First-principles data

* cubic copper (Fm-3m), substitutional-interstitial Ru-H pair (Ru on the Cu site), supercell size: 108 sites: RPBE on rescaled r2SCAN geometries (remark: not checked against measurements) Eb of the most stable configuration found (Eb > 0 for attraction) 0.349 eV
* one Ir atom on free-standing monolayer 1H-TaS2 with two S vacancies, one in each face and as close as they can be: rev-vdW-DF2 (remark: the same calculation in r2SCAN+rVV10 missed its lab check) E_ads at the most favorable site, referenced to the isolated atom, positive for binding 8.50 eV, saddle-point energy for permeation relative to the free atom -6.99 eV, most favourable site energy per Ir atom relative to bulk Ir -0.79 eV, relative energy of the pass-through transition state (zero: Ir atom in its bulk) 0.73 eV, lowest-energy-site energy with respect to an adatom on the pristine monolayer -2.81 eV, ΔETS for passing through the sheet (ref. adatom on pristine sheet) -1.30 eV
* one Ga atom on defect-free freestanding single-layer GaS: RPBE on r2SCAN+rVV10 geometries (remark: the same calculation in r2SCAN+rVV10 missed its lab check) E_ads at the most favorable site, referenced to the isolated atom, positive for binding 0.46 eV, saddle-point energy for permeation relative to the free atom 1.68 eV
* one Ni adatom on free-standing monolayer 1H-MoS2 with two S vacancies, one per face at the closest possible separation, under 6% biaxial tensile strain: HSE06+rVV10 on r2SCAN+rVV10 geometries (remark: the same calculation in r2SCAN+rVV10 missed its lab check) E_ads at the most favorable site, referenced to the isolated atom, positive for binding 4.50 eV, lowest-energy-site energy with respect to an adatom on the pristine monolayer -1.91 eV
* single Li atom on suspended single-layer InSe with one V_Se in the top face: r2SCAN+rVV10 (remark: this method missed its lab check) E_ads at the most favorable site, referenced to the isolated atom, positive for binding 2.45 eV, saddle-point energy for permeation relative to the free atom -1.23 eV, most favourable site energy per Li atom relative to bulk Li -0.83 eV, relative energy of the pass-through transition state (zero: Li atom in its bulk) 0.39 eV, lowest-energy-site energy with respect to an adatom on the pristine monolayer -0.86 eV, ΔETS for passing through the sheet (ref. adatom on pristine sheet) 0.36 eV
* one Re atom on free-standing graphene with a single C vacancy whose 3 rim atoms are replaced by N: RPBE on r2SCAN+rVV10 geometries (remark: the same calculation in r2SCAN+rVV10 missed its lab check; a second code binds it more weakly; a lower state that displaces an atom of the sheet isn't counted) E_ads at the most favorable site, referenced to the isolated atom, positive for binding 3.60 eV
* single tin adatom on suspended monolayer PtSe2 (1T polytype) without defects: HSE06+rVV10 on r2SCAN+rVV10 geometries (remark: the same calculation in r2SCAN+rVV10 missed its lab check; may not be converged) E_ads at the most favorable site, referenced to the isolated atom, positive for binding 2.40 eV, saddle-point energy for permeation relative to the free atom -0.05 eV
* Fe single atom + V_S(top) + V_S(bottom), same column, in free-standing 1H-TaS2 monolayer: r2SCAN+rVV10 on rev-vdW-DF2 geometries (remark: this method missed its lab check; noisy, as this method makes the sheet falsely magnetic) E_ads at the most favorable site, referenced to the isolated atom, positive for binding 4.11 eV, saddle-point energy for permeation relative to the free atom -2.51 eV, lowest-energy-site energy with respect to an adatom on the pristine monolayer -0.15 eV, ΔETS for passing through the sheet (ref. adatom on pristine sheet) 1.45 eV
* one palladium atom on a suspended hexagonal BN single layer with one boron monovacancy: HSE06+rVV10 on r2SCAN+rVV10 geometries (remark: the same calculation in r2SCAN+rVV10 missed its lab check) E_ads at the most favorable site, referenced to the isolated atom, positive for binding 5.51 eV, saddle-point energy for permeation relative to the free atom -3.87 eV, lowest-energy-site energy with respect to an adatom on the pristine monolayer -4.52 eV, ΔETS for passing through the sheet (ref. adatom on pristine sheet) -2.88 eV
* single Fe adatom on suspended single-layer 1H-MoS2 in which one vertical S pair is replaced by O: rev-vdW-DF2 on r2SCAN+rVV10 geometries (remark: the same calculation in r2SCAN+rVV10 missed its lab check; a site away from the opening is lower) E_ads at the most favorable site, referenced to the isolated atom, positive for binding 2.11 eV, lowest-energy-site energy with respect to an adatom on the pristine monolayer 0.18 eV
* tetragonal copper dialuminide (I4/mcm), N_i-O_i defect pair, theta-phase structure, 96 sites per supercell, 2.65 Å from each other, 2 bridging host atoms, aluminum coordination 4-fold at N and 4-fold at O: PBEsol on rescaled r2SCAN geometries (remark: not checked against measurements) binding energy (positive for attraction) 0.180 eV
* isolated Hf atom on suspended graphene with a 555-777 reconstructed double vacancy: rev-vdW-DF2 on r2SCAN+rVV10 geometries (remark: the same calculation in r2SCAN+rVV10 missed its lab check) E_ads at the most favorable site, referenced to the isolated atom, positive for binding 3.70 eV, saddle-point energy for permeation relative to the free atom -0.29 eV, lowest-energy-site energy with respect to an adatom on the pristine monolayer -2.08 eV, ΔETS for passing through the sheet (ref. adatom on pristine sheet) 1.33 eV
* Y single atom on defective free-standing 1H-WS2 monolayer with one missing W atom: r2SCAN+rVV10 (remark: this method missed its lab check) E_ads at the most favorable site, referenced to the isolated atom, positive for binding 10.44 eV, saddle-point energy for permeation relative to the free atom -6.75 eV, most favourable site energy per Y atom relative to bulk Y -6.11 eV, relative energy of the pass-through transition state (zero: Y atom in its bulk) -2.41 eV, lowest-energy-site energy with respect to an adatom on the pristine monolayer -8.46 eV, ΔETS for passing through the sheet (ref. adatom on pristine sheet) -4.77 eV
* Al (Fm-3m), Co-O pair (Co on Al's site and interstitial O), 108-site supercell, 2.10 Å apart, sharing no host neighbours, O beside 3 Al: RPBE on rescaled r2SCAN geometries (remark: not checked against measurements; takes r2SCAN's k-mesh correction, which is too large for this functional; too high if the lone guest has a lower state with a moment) binding energy (positive for attraction) -0.315 eV
* isolated Cu atom on free-standing monolayer h-BN with a tetravacancy (one N and its 3 neighbours removed) whose 6 rim sites are occupied by O: r2SCAN+rVV10 (remark: this method missed its lab check) E_ads at the most favorable site, referenced to the isolated atom, positive for binding 0.52 eV, saddle-point energy for permeation relative to the free atom 0.03 eV, most favourable site energy per Cu atom relative to bulk Cu 3.62 eV, relative energy of the pass-through transition state (zero: Cu atom in its bulk) 4.17 eV, lowest-energy-site energy with respect to an adatom on the pristine monolayer 0.06 eV, ΔETS for passing through the sheet (ref. adatom on pristine sheet) 0.61 eV
* single Sn atom on suspended monolayer h-BN with a six-atom nanopore (one ring missing): r2SCAN+rVV10 (remark: this method missed its lab check) E_ads at the most favorable site, referenced to the isolated atom, positive for binding 5.61 eV, saddle-point energy for permeation relative to the free atom -5.60 eV, most favourable site energy per Sn atom relative to bulk Sn -2.22 eV, relative energy of the pass-through transition state (zero: Sn atom in its bulk) -2.21 eV, lowest-energy-site energy with respect to an adatom on the pristine monolayer -5.05 eV, ΔETS for passing through the sheet (ref. adatom on pristine sheet) -5.04 eV